DFT results

ZnAl2GeO6 in P-3m1
functional: MACE-MPA-0+D3(BJ) (machine-learned potential)
ΔH_f: -2.34 eV atom⁻¹

Si (silicon) in R-3m
functional: SOGGA
electronic density of states near the Fermi level (within about 0.2 eV): 0.420 states/eV per atom